Computed values

kyanite (Al₂SiO₅), neutral vacant Si site, Si-rich chemical potentials; DFT-r2SCAN; defect formation enthalpy ΔH_f 14.84 eV
RuAcGe (space group P4/nmm, no. 129); DFT-r2SCAN; calculated energy band gap 0.00 eV
beta-lead dioxide; r2SCAN+rVV10; crystallographic density D_x 9.49 g/cm^3; energy relative to the most stable decomposition products -54 meV/atom; cohesion energy 3.96 eV/atom; density of states at the Fermi level 0.04 per eV per atom [experiment: density 9.42 g/cm³ (plattnerite (rutile type)), cohesive energy 970.7 kJ/mol (standard enthalpy of atomisation at 298 K)]
Fe₂Pr₅B₆ (space group R3̄m, no. 166); DFT-r2SCAN (remark: 4f moments left out); largest atom-resolved magnetic moment 1.82 Bohr magnetons; magnetisation μ_0M 0.00 T; abs(P(E_F)) 0.0 %; magnetic energy difference ΔE = E_other − E_FM (lowest-energy other order) -42 meV per magnetic atom
AuPdTe₂ (space group P4/mmm, no. 123); r2SCAN+rVV10; magnetic moment 0.00 μ_B/atom
In₈Ac₃La₃Ba₂ (space group Pm3̄m, no. 221), (210) face; r2SCAN+rVV10; surface energy 0.88 J/m^2
CaBe2Ge2-type Ni₂NdAs₂; DFT (LDA) (remark: 4f moments left out); magnetic moment 0.00 μ_B/atom
rock-salt calcium oxide; PBE0; E_f -3.02 eV/atom [experiment: formation enthalpy -635.09 kJ/mol (lime, 298 K, calorimetry)]